When K5O10V3 (space group #92) is calculated with r²SCAN, the E_hull is 0.0 meV/atom, the E_coh per atom is 5.09 eV per atom and the D_calc is 2.72 g/cm³.